When the gas-phase reaction HfCl3(NMe2) → HfCl2(NMe2) + Cl is calculated with PBE0-D3(BJ), the Hf-Cl distance to the leaving ligand in the reactant is 2.333 Å, the total Wiberg-Mayer bond order to the leaving ligand is 0.98, the relaxed force constant of the bond that breaks is 235 N/m, the Bader charge on the leaving ligand in the reactant is -0.65 e and the electronic dissociation energy to unrelaxed fragments is 538 kJ/mol.